DFT results

| Crystal | Case | Functional | Remark | Result |
|---|---|---|---|---|
| reaction Ta(NH3)Cp(CO)2* → TaCp(CO)2* + NH3* on N-terminated ε-TaN(10-11) | - | rev-vdW-DF2 | this method puts whole depositions too far uphill; a bond is so stretched that an adsorbate may be little more than its pieces; a pose with a barely broken bond is lower | reaction energy (each species adsorbed separately) -0.92 eV |
| dissociation step *CHNH2 → *NH2 + *CH on the (111) facet of Rh | - | r2SCAN+rVV10//rev-vdW-DF2 | not checked against measurements; the slab's lower magnetic state isn't used | reaction energy (each species adsorbed separately) -0.53 eV |
| hydrogenated amorphous silicon carbide (SiC:H) with 42% H (modelled as Si40C44H60) | reaction Si-CH3 + HF → Si-F + CH4 of one molecule with one Si-CH3 bond, at one 1.89 Å bond picked for a low product, with the attacked Si bonded to 4 C, and the leaving C to 3 H and 1 Si at angles of 104°, 109° and 122° to the bond | r2SCAN+rVV10 | this method missed its lab check on reaction energies; the glass is a bond-switching model | reaction energy (from the free gas and the empty glass, with the by-product removed to the gas, negative if favourable) -1.87 eV |
| MoOCl4 + H → MoOCl3 + HCl reaction with all species adsorbed on Mo(321) | - | optB88-vdW//rev-vdW-DF2 | this method puts whole depositions too far uphill | reaction energy (each species adsorbed separately) 1.17 eV |
| splitting of surface-bound CH3CH2OH into surface-bound CH2CH2OH and one H adatom on Ru(0001) with C6H5C2H5 preadsorbed at an areal density of 1.3 nm⁻² | 1.59 nm² cell, PhEt: ethylbenzene | rev-vdW-DF2 | not checked against measurements | reaction energy (each species adsorbed separately) -0.10 eV |
| H-transfer step from adsorbed CH2CH2I to the W(110) surface, CH2CH2I* → CH2ICH* + H* | - | optB88-vdW//rev-vdW-DF2 | not checked against measurements | reaction energy (each species adsorbed separately) -0.24 eV |
| H-Si(100) surface (2×1, 1 H on each dimer atom) | etch step F2(g) → F (on a further Si) + F (on the site's own Si), with the surface's Si-Si (the named bond) parted (the first reaction of F2 near the Si-Si back bond of (*O)(*Si)(*SiH)SiH; O inserted in one of its back bonds), 1.18 nm² cell | r2SCAN+rVV10 | not checked against measurements | reaction energy (from the separated reactants to the product) -6.18 eV |
| fragmentation Ti(CH3)2(a) → Ti(CH3)(a) + CH3(a) on (210)-oriented TiSi with silicon termination (axis convention b < c < a) | - | optB88-vdW//rev-vdW-DF2 | this method puts whole depositions too far uphill | reaction energy (each species adsorbed separately) 0.84 eV |
| the reaction Si2* → 2 Si* on Si-terminated C54-TiSi2(111) | - | optB88-vdW//rev-vdW-DF2 | not checked against measurements; the surface itself rearranges | reaction energy (each species adsorbed separately) 0.39 eV |
| decomposition of the SiCl adsorbate to Cl and Si adatoms on silicon-terminated tetragonal MoSi2(112) | - | r2SCAN+rVV10//rev-vdW-DF2 | not checked against measurements; the surface itself rearranges | reaction energy (each species adsorbed separately) -0.56 eV |
| dissociation of adsorbed OH into adsorbed H and O on Al/Sc-terminated Al3Sc(111) | - | RPBE//rev-vdW-DF2 | not checked against measurements | reaction energy (each species adsorbed separately) -1.02 eV |
| Si2H6* + Cl* → SiH3SiH2* + HCl* on Si-terminated NbSi2(10-12) | - | RPBE//rev-vdW-DF2 | not checked against measurements | reaction energy (each species adsorbed separately) 0.57 eV |
| (100)-(2×1) Si0.5Ge0.5 with one F on each dimer atom | etch step (*Ge)2(*GeF)SiF + F2(g) → (*Ge)2SiF2 + *GeF2 (F2 breaking the Si-Ge dimer bond), at a site where one Si atom starts bonded to F at 1.59, Ge at 2.38, Ge at 2.39, Ge at 2.46 Å, 1.22 nm² cell | ωB97M-V//r2SCAN+rVV10 | not checked against measurements; one random arrangement of the alloy | reaction energy (from the separated reactants to the product) -7.79 eV |
| reaction Mo(N(CH3)2)2N* → Mo(N(CH3)2)N* + N(CH3)2* on Mo/N-terminated β-Mo2N(001) | - | RPBE//rev-vdW-DF2 | this method puts whole depositions too far uphill | reaction energy (each species adsorbed separately) 0.61 eV |
| bare TiN(100) | reaction RuO4 → RuO4* (between the inhibitors) at a full inhibitor layer of acetylacetone (enol) (bound by Hacac → C5H7O2* + ½ H2; 3.4 per nm²), 1.78 nm² cell | rev-vdW-DF2//r2SCAN+rVV10 | not checked against measurements; other bonds change too | reaction energy (from the separated reactants to the adsorbed products) -2.45 eV |
| the reaction SiHF* → SiF* + H* on Ni-terminated δ-Ni2Si(100) (axes b < a < c) | - | rev-vdW-DF2 | not checked against measurements | reaction energy (each species adsorbed separately) 0.16 eV |
| the reaction CH3NC* → CH2NC* + H* on Cu(111) | - | r2SCAN+rVV10//rev-vdW-DF2 | not checked against measurements | reaction energy (each species adsorbed separately) 0.75 eV |
| CNH(ads) → NH(ads) + C(ads) on Ir(111) | - | r2SCAN+rVV10//rev-vdW-DF2 | not checked against measurements | reaction energy (each species adsorbed separately) -0.45 eV |
| amorphous TiO2 with 4.1 OH per nm² | reaction O-H* + HfCl4 → O-HfCl3* + HCl at a full inhibitor layer of 3-hexyne (bound by hexyne + H* → C6H11*; 2.7 per nm²), less one molecule per cell,, 1.46 nm² cell | optB88-vdW//r2SCAN+rVV10 | not checked against measurements; one patch of a glass that a learned potential made | reaction energy (from the separated reactants to the adsorbed products) -1.35 eV |
| Ta2O5 in the amorphous state | reaction Ta-O + HF → Ta-F + H-O of one molecule with one Ta-O bond, mean over 3 typical bonds | PBE0-D3(BJ) on r2SCAN+rVV10 geometries | the same calculation in r2SCAN+rVV10 missed its lab check on reaction energies; a learned potential made the glass; the search is unsure in glasses with a metal; many such bonds gave no path; at some sites the attacked bond doesn't fully break | reaction energy (from the free gas and the empty glass, negative if favourable) 0.55 eV |
| reaction SiC* → C* + Si* on Si-terminated CoSi2(111) | - | r2SCAN+rVV10//rev-vdW-DF2 | not checked against measurements; the surface itself rearranges | reaction energy (each species adsorbed separately) 0.56 eV |
| surface reaction Ta(CH3)3Cl2* + Al* → Ta(CH3)3Cl* + AlCl* on the Al-terminated Al3Ta(110) surface | - | r2SCAN+rVV10//rev-vdW-DF2 | this method puts whole depositions too far uphill; an adsorbed state has a lower form, perhaps behind a barrier | reaction energy (each species adsorbed separately) -1.62 eV |
| amorphous SiOₓ with x = 1.5 (modelled as Si44O66) | reaction Si-O + H2O → Si-OH + H-O of one molecule with one Si-O bond, lowest found in a search over such bonds | r2SCAN on r2SCAN+rVV10 geometries | the same calculation in r2SCAN+rVV10 missed its lab check on reaction energies; the glass is a bond-switching model | reaction energy (from the free gas and the empty glass, negative if favourable) -0.25 eV |
| the reaction chain-C6* → CCCCC* + C* on Al/Ir-terminated IrAl(110) | chain-C6: a chain of bare carbon atoms | rev-vdW-DF2 | not checked against measurements | reaction energy (each species adsorbed separately) 0.69 eV |
| reaction RuCp2* → Ru(Cp)* + (Cp)* on Al-terminated RuAl(100) | - | RPBE//rev-vdW-DF2 | this method puts whole depositions too far uphill | reaction energy (each species adsorbed separately) -1.48 eV |
| *CH3O → *HCHO + *H on the Ni/Si-terminated NiSi(111) facet | - | r2SCAN+rVV10//rev-vdW-DF2 | not checked against measurements | reaction energy (each species adsorbed separately) -0.22 eV |
| AlH3(N(CH3)3)* decomposition to AlH3* and N(CH3)3* on the aluminum-terminated (110) surface of Al3Ti | - | RPBE//rev-vdW-DF2 | this method puts whole depositions too far uphill | reaction energy (each species adsorbed separately) -0.12 eV |
| amorphous SiO2 with 4.1×10¹⁴ OH/cm² | reaction O-[C3H9Si]* + MoOF4 → O-MoOF3* + [C3H9Si]F at a full inhibitor layer of (dimethylamino)trimethylsilane (bound by SiMe3(NMe2) + H* → SiC3H9* + C2H7N; 2.8 per nm²), 1.45 nm² cell | r2SCAN+rVV10 | not checked against measurements; one patch of a glass that a learned potential made; the separated products may be too high; the slab has a lower form | reaction energy (from the separated reactants to the separated products) 0.01 eV |
| W native oxide, modeled as a-WO3 with 4.1 OH/nm² | reaction Ru(cymene)(chd) → C16H21Ru* + H* (by C-H scission; Ru(cymene)(chd) = (1,3-cyclohexadiene)(p-cymene)ruthenium), 1.46 nm² cell | rev-vdW-DF2//r2SCAN+rVV10 | not checked against measurements; one patch of a glass that a learned potential made | reaction energy (from the separated reactants to the adsorbed products) 0.12 eV |
| hydroxylated monoclinic ZrO2(-111), with 4.5 bridging OH per nm² | reaction O-H* + HfCl4 → O-HfCl3* + HCl at a full inhibitor layer of acetylacetone (enol) (bound by Hacac + OH* → C5H7O2* + H2O; 3.0 per nm²), 1.33 nm² cell | optB88-vdW//r2SCAN+rVV10 | not checked against measurements | reaction energy (from the separated reactants to the separated products) -0.80 eV |
| the reaction CH2C* → CHC* + H* on Pt(111) | - | optB88-vdW//rev-vdW-DF2 | not checked against measurements | reaction energy (each species adsorbed separately) 1.00 eV |
| H-covered AlN(0001)-2×2 with N adatoms | reaction Mg(C5H5)2(g) + H* → MgC5H5* + C5H6(g) (exchange with a surface group; the molecule's C atom bonds to the surface group's H atom, and the rest of the molecule stays on the surface) at a surface N adatom, 1.00 nm² cell | ωB97M-V//r2SCAN+rVV10 | not checked against measurements | reaction energy (from the separated reactants to the separated products) 0.51 eV; reaction energy (from the separated reactants to the adsorbed products, before desorption) -0.26 eV; desorption energy of the gaseous product 0.76 eV |